First-principles data

According to HSE, Ga2Fe3Si4 (space group Cmcm) (in the unit cell of Fe3Al2Si4) has a density of states within about 0.4 eV of the Fermi level of 0.137 states/eV per atom. According to r²SCAN, VNi6Ge6 (space group P6/mmm) has a density of states within about 0.4 eV of the Fermi level of 0.464 states/eV per atom, a spin polarisation near the Fermi level of -9.37 %, a shear modulus (Hill average) of 77.70 GPa, a Young's modulus (Hill average) of 201.1 GPa, an elastic constant C11 of 240.0 GPa and an elastic constant C12 of 106.0 GPa. According to WC, Cd2Cu4S5Se (space group P3m1) has a density of states within about 0.4 eV of the Fermi level of 0.688 states/eV per atom. At the GGA-PBEsol level, ordered Ag2In0.5Ga0.5 (space group Cmcm) ((100) in-plane biaxial strain of -1%) shows a density of states within about 0.4 eV of the Fermi level of 0.232 states/eV per atom, an energy relative to the unstrained cell of 1.977 meV/atom and a mean in-plane stress, positive in tension of -1.936 GPa. According to DFT-LDA, Al2CoCu2Nb (space group Pmma) (under uniaxial strain of +2% in the [010] direction) has a density of states within about 0.4 eV of the Fermi level of 0.563 states/eV per atom, an energy relative to the unstrained cell of 1.248 meV/atom and a uniaxial stress, positive in tension of 1.535 GPa. At the r²SCAN level, In2Co (space group Fddd) shows a density of states within about 0.4 eV of the Fermi level of 0.864 states/eV per atom. At the HSEsol level, Cu4Y3As4 (space group Immm) shows a density of states within about 0.4 eV of the Fermi level of 0.324 states/eV per atom. At the r²SCAN level, Pb2Ta (space group Fddd) shows a density of states within about 0.4 eV of the Fermi level of 0.506 states/eV per atom. At the vdW-DF-cx level, Cr2TiNbN4 (space group Cm) shows a density of states within about 0.4 eV of the Fermi level of 0.414 states/eV per atom. According to DFT-LDA, Ga3Al3N4Sb2 (space group P3m1) has a density of states within about 0.4 eV of the Fermi level of 0.200 states/eV per atom. At the MS-PBEl level, TiMoSeTe3 (space group P-6m2) (on the lattice of NbMoSeTe3) shows a density of states within about 0.4 eV of the Fermi level of 0.465 states/eV per atom. At the DFT-LDA level, PbSnPd4YMg (space group C2/m) (P = 10 GPa) shows a density of states within about 0.4 eV of the Fermi level of 0.404 states/eV per atom.